## Hf transport along the Σ11 (113)/[1-10] symmetric tilt grain boundary in face-centred cubic Cu
RPBE results
remark: the same calculation in r2SCAN missed its lab check
activation energy for diffusion along [1-10] (including any defect formation energy): 1.24 eV
activation energy for diffusion along [33-2] (including any defect formation energy): 1.45 eV
activation energy in the easiest direction minus the bulk value: -0.21 eV
segregation-corrected activation energy difference, Qgb + E_seg − Q_bulk (easiest direction): -0.53 eV

## grain-boundary diffusion of Re along the (10-12)[1-210] symmetric tilt boundary of hcp Ru
RPBE results
remark: the same calculation in r2SCAN missed its lab check
activation energy for diffusion along [1-210] (including any defect formation energy): 3.58 eV
activation energy for diffusion along [10-1-1] (including any defect formation energy): 4.01 eV
activation energy in the easiest direction minus the bulk value: -1.36 eV
segregation-corrected activation energy difference, Qgb + E_seg − Q_bulk (easiest direction): -1.41 eV

## W diffusion along the Σ7(321)[-111] STGB in fcc Ir
RPBE results
remark: the same calculation in r2SCAN missed its lab check
activation energy for diffusion along [-111] (including any defect formation energy): 2.73 eV
activation energy for diffusion along [1-45] (including any defect formation energy): 2.73 eV
activation energy in the easiest direction minus the bulk value: -1.85 eV
segregation-corrected activation energy difference, Qgb + E_seg − Q_bulk (easiest direction): -1.86 eV

## N diffusion along the Σ17 (530)[001] symmetric tilt grain boundary in bcc Mo
DFT-PBEsol results
remark: the same calculation in r2SCAN missed its lab check
activation energy for diffusion along [001] (including any defect formation energy): 1.31 eV
activation energy for diffusion along [3-50] (including any defect formation energy): 1.31 eV
activation energy in the easiest direction minus the bulk value: 0.52 eV
segregation-corrected activation energy difference, Qgb + E_seg − Q_bulk (easiest direction): -1.38 eV

## Ru transport along the Σ11 (113)/[1-10] symmetric tilt grain boundary in face-centred cubic Rh
RPBE results
remark: the same calculation in r2SCAN missed its lab check; not relaxed in its magnetic state
activation energy for diffusion along [33-2] (including any defect formation energy): 3.32 eV
activation energy in the easiest direction minus the bulk value: -1.35 eV
segregation-corrected activation energy difference, Qgb + E_seg − Q_bulk (easiest direction): -1.36 eV